Calculated properties

formula & space group & system & method & remark & result \\
\hline
WC & #187 & Ge diffusion by exchange with a vacancy, substituting for W, as a complex with a vacant W site & r2SCAN meta-GGA & - & net Bader charge of the Ge atom in the transition state 1.01 e; transition-state germanium magnetic moment 0 μB; defect relaxation volume in the saddle-point configuration 2.1 Å³; minimum Ge-C distance at the transition state 2.17 Å; minimum Ge-W distance at the transition state 2.66 Å \\
a Si dangling bond (backed by three O) with added S near the interface of SiO2 on Si0.75Ge0.25(001) strained to Si & - & 3.6 Å into the amorphous SiO2 from interface 2 & HISS & one site in one model; shallow levels aren't counted; a lower structure may be missing & equilibrium charge state with EF = E_VBM of Si0.75Ge0.25 0.00 e; stable charge state for the Fermi level at the Si0.75Ge0.25 conduction band minimum -1 e \\
a (001) superlattice of perovskite CaTiO3 and CaHfO3 & - & 1 and 1 cation planes in turn, stress-free, space group P21, pseudocubic axes a ≤ b & PBEsol on r2SCAN+rVV10 geometries & this method missed its lab check & clamped-ion permittivity ε∞,a 5.07; high-frequency dielectric constant along b 5.11; cc component of the high-frequency dielectric tensor ε∞ 5.16 \\
Sb2Te3 & - & PKA on the Te sublattice, tetradymite structure, PKA bonded to 6 Sb, 140-atom supercell at 0 K, r2SCAN+rVV10 lattice constants, recoil direction [0.07 -1 0.93 0.13], 47° off the nearest bond direction, impact parameter 1.9 Å to the Te atom 4.0 Å ahead, single trajectory at a PKA energy of 13.1 eV & RPBE on r2SCAN geometries & not checked against measurements & stored energy E_stored of the displacement damage after structural relaxation 4.22 eV \\
N2H4* + F* → NH2NH* + HF* on Ir(100) & - & - & harmonic transition-state theory on rev-vdW-DF2 & this method missed its lab check on barriers; a lower minimum lies just before the saddle & log10 k_fwd (s⁻¹ per site, unit coverages) at 200 °C 12.6; log10 k_fwd (s⁻¹ per site, unit coverages) at 300 °C 12.9; log10 k_fwd (s⁻¹ per site, unit coverages) at 400 °C 13.1 \\
TiSi & Pnma & dissolved Os, rich limits set by the pure elements or spontaneous vacancies, ignoring other compounds & RPBE on r2SCAN geometries & not checked against measurements & equilibrium interstitial diffusion activation energy Q in the Ti-rich limit, measured from its lowest-energy site 5.20 eV; equilibrium interstitial diffusion activation energy Q in the Si-rich limit, measured from its lowest-energy site 4.80 eV \\
bare monoclinic-phase HfO2(-111) & - & reaction AlMe2Cl → AlMeCl* + Me* (dissociative adsorption), cell area 1.31 nm² & r2SCAN+rVV10 & other bonds change too & ΔZPE‡ relative to the adsorbed pre-reaction complex -0.04 eV; zero-point correction to ETS − E(separated reactants) 0.03 eV; ZPE(product) − ZPE(separated reactants) 0.05 eV \\
amorphous indium zinc oxide with an atomic In:Zn ratio of 1:2 & - & Zn atom (bonded to 5 O; 3.55 Å from the defect) at interstitial H (charge -1; as a hydroxyl; nearest metals Zn at 2.2 Å, Zn at 2.4 Å, Zn at 2.5 Å, Zn at 2.5 Å and Zn at 2.6 Å) & r2SCAN meta-GGA & such values missed their lab check; a learned potential made the glass; it may ionize in a larger cell; metals trap two of the electrons, and in HSE06 such forms are almost never as stable as charge +1; includes a lasting rearrangement of the glass & zinc-67 quadrupolar coupling C_Q 17.3 MHz; EFG asymmetry parameter η 0.71 \\